Computed values

formula	symmetry	system	method	remark	result
Ti2AlC	P63/mmc	Ir on C's site	RPBE on r2SCAN geometries	not checked against measurements	solution energy (against bulk Ir and diamond) 4.73 eV
rhombohedral BaTiO3	-	lanthanum replacing titanium, each chemical potential set to the energy per atom of the pure element	HSE06	a hybrid suits this metal reservoir poorly; not checked against measurements	formation energy with Fermi level at valence band top (charge +1) 2.58 eV
(101) face of α-cristobalite (SiO2) bearing 4.9 single silanols (≡Si–OH) per square nanometre	-	reaction O-GeF3* + H2O → O-GeF2(OH)* + HF (co-reactant's ligand exchange; following O-H* + GeF4 → O-GeF3* + HF; the grafted Ge is bonded to one O of the surface), A_cell = 1.63 nm²	RPBE//r2SCAN+rVV10	r2SCAN+rVV10 missed its lab check on barriers; a higher saddle may lie on the way	activation barrier (from the adsorbed state) 0.51 eV; transition-state energy (relative to the separated reactants) 0.33 eV; reverse barrier (from the adsorbed products) 0.50 eV; overall barrier (largest rise from any state to a later one, desorption included) 0.51 eV
pristine TiN(100)	-	Si atom (in C4H12NSi; bonded to 2 H and N, and to N of the surface) of the adsorbed product of the step SiH2(NEt2)2 → SiH2(NEt2)* + NEt2*, adsorption density 0.86 nm⁻²	r2SCAN on r2SCAN+rVV10 geometries	the program warned about the relaxation's electronic state; the product may have lower forms	Bader charge of Si (ground state) 2.81 e
reactant complex (RC) of the protolysis In(CH3)3(g) + CH3SH(g) → In(CH3S)(CH3)2(g) + CH4(g)	-	2S+1 = 1	ωB97X-D3(BJ)	-	H-C distance (bond that the reaction forms) 3.40 Å; H-C Mayer bond order (bond that the reaction forms) 0.00
amorphous In-Zn oxide (In:Zn = 2:1)	-	O atom (of a hydroxyl; neighbours In at 2.22 Å (which has 6 O), In at 2.25 Å (6 O), In at 2.37 Å (6 O); H at 0.983 Å; 0.98 Å from the defect) at interstitial H (charge +1; as a hydroxyl; nearest metals In at 2.7 Å, In at 2.8 Å, Zn at 2.8 Å, In at 2.9 Å and In at 3.1 Å)	LAK with a full core hole on r2SCAN geometries	such values missed their lab check; a learned potential made the glass	shift of the onset of the O K-edge absorption (relative to the same atom without the defect) 1.85 eV; shift of the centroid of the O K-edge absorption (relative to the same atom without the defect) 0.74 eV
amorphous In-Zn oxide (In:Zn = 1:3)	-	Zn atom (with a share of the trapped electrons; neighbours O at 1.96, 2.01 and 2.01 Å; nearest metal Zn at 2.80 Å; 1.48 Å from the defect) at an O vacancy (charge 0; the missing O was bonded to 1 In and 3 Zn; nearest metals Zn at 1.5 Å, Zn at 1.5 Å, In at 2.1 Å, Zn at 2.5 Å and Zn at 3.0 Å)	LAK on r2SCAN geometries	such values missed their lab check; a learned potential made the glass; it may ionize in a larger cell; the sign means little, as η is near 1	quadrupole coupling C_Q of ⁶⁷Zn -9.3 MHz; field-gradient asymmetry η 0.93
SiHCl3 adsorbed on amorphous Al2O3 (F: 7.2 nm⁻²)	-	undissociated, 0.90 molecules/nm²	r2SCAN+rVV10	not checked against measurements; one small patch, and a learned potential made the glass; the surface is metastable, as it has a lower form; at best metastable, as a reacted form is lower in r2SCAN+rVV10	adsorption energy (negative if bound) -0.71 eV
gaseous BMeCl	-	name: chloro(methyl)boron	binary-encounter-Bethe (BEB) theory on G0W0 levels//ωB97X-D3(BJ)	this method missed its lab check	peak total electron-impact ionization cross section 8.60 Å²
dissociation of adsorbed (CH3)2NNH2 into adsorbed CH3N(CH2)NH2 and H on Mo(110) with 1.7 preadsorbed ethylbenzene molecules per nm²	-	1.75 nm² cell, PhEt: ethylbenzene	rev-vdW-DF2	the search may have missed a lower arrangement of the layer	C-H distance in the transition state (breaking bond) 1.41 Å; magnitude of the transition state's imaginary frequency (rigid slab) 1065 cm-1; net Bader charge on the adsorbate in the transition state -0.33 e; zero-point correction to the forward barrier -0.17 eV
S-doped AlP (F-43m, 7.6×10²⁰ cm⁻³, 3.12% of P sites substituted)	-	periodic charge-neutral doping, pristine r2SCAN lattice constants, SOC not included	TASK on r2SCAN geometries	not checked against measurements	band velocity relative to the undoped band's (corrected for the array's band folding, at the Fermi surface) 1.01; spectral weight kept by the unfolded band (at the Fermi surface) 93 %; share of the band on S (at the Fermi surface) 2.9 %; share of the band on the replaced atom before doping (at the Fermi surface) 1.6 %
Si3H8* → SiH3SiHSiH3* + H* on tetragonal MoSi2(112), Si-terminated, 1.8 C6H6 nm⁻² precoverage	-	slab cell with a surface area of 1.65 nm²	optB88-vdW//rev-vdW-DF2	the same calculation in rev-vdW-DF2 missed its lab check on clean surfaces' barriers	activation barrier from the adsorbed reactant 0.70 eV; energy of the transition state relative to the gas-phase reactant -0.14 eV
elementary step O3* → O2* + O* on Rh(211) precovered with 1.7 cyclopentadienyl groups per nm²	-	slab cell with a surface area of 1.78 nm²	RPBE//rev-vdW-DF2	an adsorbed state may be short-lived; it may split as it lands; the search may have missed a lower arrangement of the layer; no saddle was found on the path	energy of the proposed path's top above the adsorbed reactant 0.00 eV
amorphous In-Ga oxide (In:Ga = 1:5)	-	Ga atom (bonded to 4 O; 3.68 Å from the defect) at an O vacancy (charge 0; the missing O was bonded to 3 Ga; nearest metals Ga at 1.5 Å, Ga at 1.5 Å, Ga at 3.4 Å, Ga at 3.7 Å and Ga at 3.7 Å)	r2SCAN	such values missed their lab check; a learned potential made the glass; includes a lasting rearrangement of the glass	quadrupole coupling C_Q of ⁷¹Ga 30.8 MHz; field-gradient asymmetry η 0.40
hydrolysis of the Si–O bond in the SiO2 cluster model Si(OH)2F-OSiH3 by H2O in aqueous solution	-	in neat water with 2 additional explicit waters, associative route	ωB97M-V/C-PCM//B3LYP-D4	this method missed its lab check	Gibbs energy barrier at 25 °C (largest rise from the reactants or any minimum reached first) 70.0 kJ/mol; log10 of the Eyring rate per bond in s⁻¹ (25 °C, in pure water) 0.5
zinc-blende InP	#216	carbon replacing phosphorus next to tin replacing indium, defect charge 0, point group C3v	RPBE at r2SCAN's lattice	-	bond length C-Sn (at the defect, 64-site cell, one k-point) 2.202 Å
CH2NH* → CHNH* + H* on Al/Cu-terminated θ-CuAl2(101)	-	-	r2SCAN+rVV10//rev-vdW-DF2	the same calculation in rev-vdW-DF2 missed its lab check	activation barrier from the adsorbed reactant 1.11 eV; energy of the transition state relative to the gas-phase reactant -0.76 eV
cubic CaF2	-	interstitial copper, most stable configuration on the diffusion path	PBEsol	a rival form or path lies close; the supercell may bias an open shell's anisotropy; not checked against measurements	lowest principal value of the elastic dipole (positive if it expands the crystal) (charge +2, Fermi level at the valence band top) 8.4 eV; middle principal value of the elastic dipole (positive if it expands the crystal) (charge +2, Fermi level at the valence band top) 10.9 eV; highest principal value of the elastic dipole (positive if it expands the crystal) (charge +2, Fermi level at the valence band top) 13.2 eV
bilayer of H-WSeTe (Te-W-Se from the bottom) on H-WSeTe (Se-W-Te from the bottom) sliding from AbA BcB to AbA CaC stacking	-	sites labeled bottom to top, uppercase for anions and lowercase for cations	rev-vdW-DF2	the same calculation in r2SCAN+rVV10 missed its lab check; sensitive to the choice of valence shells	width of a shear domain wall (Frenkel-Kontorova model) 4.03 nm
wurtzite GaN	-	iron replacing gallium next to interstitial fluorine, total magnetic moment 3 μB for q = +1 and 4 μB for q = 0, metastable configuration at q = 0	HISS	the same atoms are lower as another defect; may be a broken-symmetry spin state; the pair isn't bound at some charges; such values missed their lab check	vertical emission energy if radiative (electron capture at charge +1) 2.81 eV; vertical photoionization energy (hole release from charge +1) 1.24 eV
defect complex of an oxygen vacancy and an added hydrogen atom near the a-Al2O3/a-SiO2 heterointerface	-	5.2 angstroms inside the Al2O3 (amorphous) from interface 1	TASK	one site in one model; includes a wider rearrangement of the stack; its depth differs with its charge; the same calculation in HSE06 missed its lab check	transition level above valence band of amorphous Al2O3 (+1/-1) 4.93 eV
Si-H bond of Si(OSiH3)(SiH3)2-H, a model cluster for native silicon oxide, oxidized by aqueous H2SO5	-	one-step oxidation mechanism, with 3 additional explicit waters, etchant as a preformed complex at 1 M	ωB97M-V/SMD//B3LYP-D4	this method missed its lab check	gas-phase electronic part of the Gibbs energy barrier at 25 °C 11.8 kJ/mol; continuum solvation part of the Gibbs energy barrier at 25 °C 76.6 kJ/mol; zero-point part of the Gibbs energy barrier at 25 °C -5.7 kJ/mol; thermal enthalpy part of the Gibbs energy barrier at 25 °C 3.1 kJ/mol; entropic (-TΔS) part of the Gibbs energy barrier at 25 °C 48.2 kJ/mol
ZnInGaO4	#160	gadolinium replacing indium, ordered structure, neutral charge state	HSE06	its small supercell probably lowers the symmetry	on-site force constant of Gd (softest direction) 8.9 eV/Å²; on-site force constant of Gd (intermediate direction) 18.2 eV/Å²; on-site force constant of Gd (stiffest direction) 18.2 eV/Å²
diamond-cubic Ge	-	arsenic on a lattice site next to phosphorus on a lattice site, C_3v configuration in the 0 charge state, lattice constants fixed at measured values	PBEsol	-	mean distance from P to 3 Ge neighbours (for the defect's P, 64-site cell, one k-point) 2.344 Å